compound, symmetry, system, method, remark, result, experiment
Sn2Ge2TeSe3, -, sheet, r2SCAN+rVV10, doubtful, electron affinity (EA) 3.80 eV, -
SnSi4Ge11, "Pm, No. 6", -, r²SCAN, -, average distance between Sn and its 4 nearest neighbours 2.553 Å; average distance between Si and its 4 nearest neighbours 2.427 Å, -
Y3Al2, "P42/mnm, No. 136", "(100) surface plane, 8.2 Å thick film", GGA-PBE, -, average distance from each atom to its closest neighbor 2.985 Å; geometric slab thickness excluding atomic radii 7.388 Å; min. internuclear distance 2.764 Å, -
Cd2Zn3S4Se, "R3m, No. 160", -, HSE06, -, calculated smallest valence-to-conduction band gap at the same k-point 2.423 eV, -
NaHfGa8, "C2/m, No. 12", "(010) surface plane, 9.0 Å thick film", GGA-PBE, -, calculated band-gap energy 0.00 eV, -
Ge3Si3N8, "Pm, No. 6", "neutral Ge vacancy (V_{Ge}) (site 3 of 3), simulation box of 28 atoms", rVV10, "doubtful: the moment doesn't fit the electron count, so bands are partly filled on this k-mesh", calculated largest eigenvalue gap in the neighborhood of the Fermi level 2.246 eV; calculated energy gap between occupied and unoccupied states 0.000 eV, -
Sb2Te3, -, "Te-site Br (Br_{Te}) (6-fold site) in a sheet, 8.33% Br doping", GGA-PBE, -, vertical distance between the top and bottom atoms 7.365 Å; avg. dopant–NN distance (6 neighbors) 3.230 Å; ΔA_atom/A_atom 1.472 %, -
Ga2AlPAs2, "Imm2, No. 44", "neutral P on the Ga site (P_{Ga}), pure-element reservoirs, 30-atom supercell", PW91, doubtful: it includes the strain energy of another functional's geometry, E_f 2.41 eV, -
HfZrV2S8, -, sheet, GGA-PBE, -, average distance from each atom to its closest neighbor 2.418 Å; vertical distance between the top and bottom atoms 2.945 Å; lattice parameter a 5.999 Å; b-axis length 6.968 Å; average distance between Hf and its 6 nearest neighbours 2.532 Å; average distance between Zr and its 6 nearest neighbours 2.546 Å, -
HfMoSe3Te, "P3m1, No. 156", "Mo-site vanadium, site fraction 1/4", rev-vdW-DF2, -, "near-Fermi-level density of states (DOS, window half-width ≈ 0.4 eV) 0.550 states/eV per atom", -
W3GeSi5, Fmm2, "neutral W vacancy (next to 1 Ge and 9 Si), 27-atom cell", PW91, -, "near-Fermi-level density of states (DOS, window half-width ≈ 0.4 eV) 0.174 states/eV per atom", -
GeSiCSn, "Pm, No. 6", "C-site B (B_{C}) (next to 3 Si and 1 Sn), 8.33% B doping", r²SCAN, -, "near-Fermi-level density of states (DOS, window half-width ≈ 0.4 eV) 0.059 states/eV per atom", -
Sn2GeSi, "C2/m, No. 12", -, PET-OMAD-S (machine-learned potential), -, θ_D^el 236.3 K, -
GdTh2Fe9, "R3m, No. 160", -, PET-OMat-S (machine-learned potential), -, transverse wave speed c_T in a polycrystalline solid 1.779 km/s; θ_D^el 238.2 K, -
Pt2SSeTe2, P3m1, -, PET-OMat-S (machine-learned potential), without LO-TO splitting, highest Γ-point phonon frequency 260 cm⁻¹, -
ReSTe, "P63mc, No. 186", "sheet, 2 ML", MS2, -, "near-Fermi-level density of states (DOS, window half-width ≈ 0.2 eV) 0.794 states/eV per atom", -
Ta2O5, "Cmmm, No. 65", "(010) surface plane, 19.7 Å thick film", GGA-PBE, -, E_vac − E_VBM 5.61 eV, -
LiMg14Zr, "Amm2, No. 38", -, rev-vdW-DF2, -, "near-Fermi-level density of states (DOS, window half-width ≈ 0.4 eV) 0.493 states/eV per atom", -
Al2Ga4P3As3, "Cm, No. 8", -, LDA, -, harmonic average of the effective mass of holes over crystal directions 0.192 m₀, -
beta-GaAlO3, -, "(100) surface plane, 5.9 Å thick film", GGA-PBEsol, -, electron affinity (EA) 4.09 eV, -
ZrTiCoSi2, "I-4m2, No. 119", "Zr-site Hf (Hf_{Zr}), site fraction 1/5", GGA-PBEsol, -, substitution energy 0.32 eV, -
PdNi7Ge4Si4, "Pm, No. 6", -, GGA-PBE, -, lattice parameter a 5.814 Å; b-axis length 3.399 Å; c-axis length 10.81 Å; β (conventional cell) 90.07 degrees, -
LiSi2N3, "Cmc21, No. 36", "(110) surface plane, 9.2 Å thick film", GGA-PBEsol, -, E_surf 1.81 J/m^2, -
Na3Li3Bi2, "P-6m2, No. 187", "Bi-site Te (Te_{Bi}) (next to 2 Li and 9 Na), site fraction 1/6", revPBE+D3(BJ), doubtful: it includes the strain energy of another functional's geometry, substitution energy -0.65 eV, -
PbCdS2, "R-3m, No. 166", "(10-10) surface plane, 5.8 Å thick film", GGA-PBEsol, -, calculated smallest valence-to-conduction band gap at the same k-point 1.121 eV, -
CdMg3Se4, P-43m, -, HSE06, -, calculated band-gap energy 2.90 eV, -
Hf2ZrTiO8, Pm, "neutral O vacancy (site 6 of 8), 24-atom cell", GGA-PBE, -, average outward relaxation of the first-neighbor shell around the defect -0.114 Å; max. displacement of host atoms 0.182 Å, -
InGa2P3, "Cm, No. 8", "neutral Ga vacancy (V_{Ga}), simulation box of 30 atoms", GGA-PBE, -, calculated largest eigenvalue gap in the neighborhood of the Fermi level 1.185 eV; calculated energy gap between occupied and unoccupied states 0.000 eV, -
Ga4TeSe3, "P2/m, No. 10", "sheet, 1-layer slab", r²SCAN, doubtful: it includes the strain energy of another functional's geometry, ΔE_f -0.60 eV per atom, -
TiNbRu2, "Fm-3m, No. 225", "(110) surface plane, 8.7 Å thick film", GGA-PBEsol, doubtful, "near-Fermi-level density of states (DOS, window half-width ≈ 0.2 eV) 0.714 states/eV per atom", -
full-Heusler Co2CrSi, -, "Si-site Sn (Sn_{Si}), site fraction 1/8", r²SCAN, "doubtful: the average over energy may be far from the value at the Fermi level itself, and can even change the other way", spin polarisation near the Fermi level 96.60 %, -
rutile SnO2, -, "(100) surface plane, 12.1 Å thick film", HSE06@PBE, -, calculated smallest valence-to-conduction band gap at the same k-point 2.865 eV, "bulk SnO2 (rutile, P42/mnm): band gap 3.7 eV (0 K)"